DFT results

r2SCAN predicts that an O atom (bonded to 3 In and 1 Zn; 2.57 Å from the defect) at an O vacancy with one H 3.7 Å away (charge -1; as H on metal; the missing O was bonded to 4 In; the metals nearest to the vacant site are Ga at 1.7 Å, In at 1.7 Å, In at 1.8 Å, In at 3.2 Å and Zn at 3.6 Å) in amorphous multicomponent oxide with In, Ga and Zn cations in a mole ratio of 4:1:1 (remark: not checked against measurements; a learned potential made the glass; it may ionize in a larger cell; metals trap two of the electrons, and in HSE06 such forms are almost never as stable as charge +1; without the cell's charged background, about 0.2 eV higher per unit of positive charge; with the core hole its sign may differ) has an initial-state O 1s binding-energy shift (relative to its element's mean in the defect-free film) of 0.03 eV and an initial-state O 1s binding-energy shift (relative to the same atom without the defect) of -0.10 eV.